PBEsol gives MgCdHgTe3 (P3m1, No. 156) a lowest ω_opt(Γ) (< 0 if imaginary) of 20.95 cm^-1, a lattice thermal conductivity (κxx + κyy + κzz)/3 at 300 K of 1.940 W/m-K, a basal-plane (⊥ c) lattice thermal conductivity at T = 300 K of 2.186 W/m-K, a lattice contribution to the c-axis thermal conductivity at 300 K of 1.446 W/m-K and an orientation-averaged phonon thermal conductivity at 300 K for isotopically pure material of 1.958 W/m-K.

PBEsol predicts that Rb2NaInICl3 (Pm, No. 6) has a volume of 34.2 Å3/atom.

PBEsol gives MnZnCo2Se4 (P-42m, No. 111) (remark: doubtful) a net magnetization of 0.11 μ_B/atom.

PBEsol gives Nb3Pd (Pm-3n, No. 223) a Poisson's ratio (Voigt–Reuss–Hill average) of 0.335, a longitudinal sound velocity vl (polycrystalline) of 5.648 km/s, an isotropic aggregate VS of 2.812 km/s and a θD^el of 366.1 K.